Y–O bond cleavage in Y(OH)2(H2O)-OY(OH)2(H2O) (a cluster model of Y2O3) by HF2⁻ in aqueous solution, 3 further explicit waters, etchant at 1 mol/L, a path on which the metal first binds the new group by ωB97M-V/SMD//B3LYP-D4 (remark: this method missed its lab check; the change with temperature is unreliable; the metal has fewer neighbors than in many solids, so may react far more easily than its film; the metal may hold too few waters; ωB97M-V's barriers on metals are below measured ones; forms with a further bridge, which can be much lower, were left out) -> Gibbs energy barrier at 80 °C (largest rise from the reactants or any minimum reached first) 45.3 kJ/mol, log10 of the Eyring rate per bond in s⁻¹ (80 °C, 1 mol/L of etchant) 6.2
interstitial H in amorphous In-Ga-Zn oxide (In:Ga:Zn = 4:2:3), 168-atom sample no. 3, Fermi level at the conduction band minimum, against ½H2 by DD-PBE0 (remark: a learned potential made the glass; not checked against measurements) -> formation energy at the most stable site (charge +1) -0.99 eV, formation energy at the most stable site (charge -1, counting only the hydride at -1) -0.49 eV